Computed values

Formula & Space group & System & Method & Remark & Mean atomic volume [A^3/atom] \\
\hline
MoRu3N2 & #156 & - & GGA-PBEsol & - & 11.0 \\
ZnMnF4 & #1 & - & r²SCAN & not the ground state & 12.1 \\
Al2NiIr2CoHf2 & #115 & - & r²SCAN & - & 14.8 \\
Ca2Ir3As4 & P4mm & -1.5% uniaxial strain along [001] & GGA-PBEsol & - & 18.5 \\
V6CrGe & Pm-3 & - & GGA-PBEsol & - & 12.8 \\
Zn3Hg2MgTe6 & #25 & - & r²SCAN & - & 31.6 \\
Co2TiZr & #123 & P4/mmm ordering, 67% unlike pairs & r²SCAN & - & 15.0 \\
Ti2RuNiBi2 & I-42d & - & HSE & - & 19.0 \\
Al2Ti4CN & #162 & - & GGA-PBEsol & - & 13.2 \\
AlAgGeO4 & #82 & +2.4% biaxial strain parallel to (001) & r²SCAN & - & 14.5 \\
Pt4Ru4Mo4W3Ta & #71 & - & GGA-PBEsol & - & 14.8 \\
Cd2Ag3CuGe2S2Te6 & #1 & at 4 GPa & HSE & - & 26.8 \\
Al2In2NAs3 & #25 & - & PET-OMat-S (machine-learned potential) & - & 22.3 \\
Ir6TiHf3 & #38 & - & SG4 & - & 16.1 \\
Al2Ba3GeSi & #12 & - & optPBE-vdW & - & 32.0 \\
Al2MgGeO6 & #164 & - & r²SCAN+D3(BJ) & - & 10.4 \\
NiCoCu6 & #187 & - & PET-OMat-S (machine-learned potential) & - & 11.5 \\
HgKCl3 & #221 & - & HSE & - & 29.5 \\
Cr2Ir & Cmcm & -3% biaxial strain in the (001) plane & GGA-PBEsol & - & 12.0 \\
Si5Ge6C & Pm & at 6 GPa & r²SCAN & - & 18.5 \\
Mn2Cr3AlS8 & R-3m & - & r²SCAN & - & 18.4 \\
Sc3SiS2 & #71 & -0.5% biaxial strain parallel to (001) & PET-OMat-S (machine-learned potential) & - & 18.6 \\
GaIn3PdSr & #8 & -1.5% [010] uniaxial strain & HSE & - & 23.5 \\
HfOS & #198 & +1.5% [001] uniaxial strain & PET-OMat-S (machine-learned potential) & - & 15.5 \\